Computed values

## amorphous MoO3 with 4.1 OH per nm² (a model of molybdenum's native oxide), reaction O-[C6H11]* + MoCl5 → O-MoCl4* + [C6H11]Cl at a full inhibitor layer of 3-hexyne (bound by hexyne + H* → C6H11*; 2.7 per nm²), less one molecule per cell,, 1.46 nm² cell
rev-vdW-DF2//r²SCAN+rVV10 results
remark: not checked against measurements; from a constrained structure, not a true saddle; one patch of a glass that a learned potential made
transition-state energy (relative to the separated reactants): 1.28 eV
activation barrier (from the adsorbed state): 2.01 eV